Calculated properties

rhombohedral Ba2LaTaO6 (R-3) | r²SCAN | average net Bader charge per Ba atom 1.58 e | average net Bader charge per La atom 2.10 e | average net Bader charge per Ta atom 3.00 e | average net Bader charge per O atom -1.38 e
trigonal Mn2Ga2Si (P-3m1) | r²SCAN | average net Bader charge per Mn atom 0.15 e | average net Bader charge per Ga atom 0.01 e | average net Bader charge per Si atom -0.31 e
tetragonal Ti2TaFe3 (P4/mmm) | r²SCAN | average net Bader charge per Ti atom 1.26 e | average net Bader charge per Ta atom 0.81 e | average net Bader charge per Fe atom -1.11 e
triclinic SrFeIrO5 (P-1) | r2SCAN+U | average net Bader charge per Sr atom 1.65 e | average net Bader charge per Fe atom 1.79 e | average net Bader charge per Ir atom 2.11 e | average net Bader charge per O atom -1.11 e
CuMg(SO4)2 (P21/c) | r2SCAN+U | average net Bader charge per Cu atom 1.36 e | average net Bader charge per Mg atom 1.79 e | average net Bader charge per S atom 4.12 e | average net Bader charge per O atom -1.42 e
Y2NiIr4Si3 (P-4m2) | r²SCAN | average net Bader charge per Y atom 1.84 e | average net Bader charge per Ni atom 0.04 e | average net Bader charge per Ir atom -1.79 e | average net Bader charge per Si atom 1.15 e
ZnSnTeO6 (P-31c) | r²SCAN | average net Bader charge per Zn atom 1.46 e | average net Bader charge per Sn atom 2.57 e | average net Bader charge per Te atom 3.40 e | average net Bader charge per O atom -1.24 e
tetragonal BaMgBr4 (I4_1/a) | r2SCAN+rVV10 | average net Bader charge per Ba atom 1.59 e | average net Bader charge per Mg atom 1.70 e | average net Bader charge per Br atom -0.82 e
triclinic C9H17Cl4N3O5Pt (P-1) | r2SCAN+rVV10 | average net Bader charge per N atom -0.67 e | average net Bader charge per H atom 0.31 e | average net Bader charge per Pt atom 1.17 e | average net Bader charge per C atom 0.23 e | average net Bader charge per O atom -0.94 e | average net Bader charge per Cl atom -0.46 e
Fr2N2Br (C2/m) | r2SCAN+rVV10 | average net Bader charge per Fr atom 0.83 e | average net Bader charge per N atom -0.41 e | average net Bader charge per Br atom -0.83 e
monoclinic Sr2Ta2O7 (C2/m) | r²SCAN | average net Bader charge per Sr atom 1.66 e | average net Bader charge per Ta atom 2.89 e | average net Bader charge per O atom -1.30 e
BaAl(BO3)F2 (P63/m) | r²SCAN | average net Bader charge per Ba atom 1.72 e | average net Bader charge per Al atom 2.59 e | average net Bader charge per B atom 2.42 e | average net Bader charge per O atom -1.65 e | average net Bader charge per F atom -0.89 e
rhombohedral Sc(IO3)3 (R-3) | r2SCAN+rVV10 | average net Bader charge per Sc atom 2.19 e | average net Bader charge per I atom 2.74 e | average net Bader charge per O atom -1.16 e
MgNi6As4 (P-6m2) | r²SCAN | average net Bader charge per Mg atom 1.66 e | average net Bader charge per Ni atom 0.09 e | average net Bader charge per As atom -0.54 e
triclinic C26H48N2O4 (P-1) | r2SCAN+rVV10 | average net Bader charge per C atom 0.23 e | average net Bader charge per H atom 0.03 e | average net Bader charge per O atom -1.25 e | average net Bader charge per N atom -1.31 e
monoclinic AgCuP2S6 (C2/c) | r²SCAN | average net Bader charge per Ag atom 0.47 e | average net Bader charge per Cu atom 0.58 e | average net Bader charge per P atom 1.46 e | average net Bader charge per S atom -0.66 e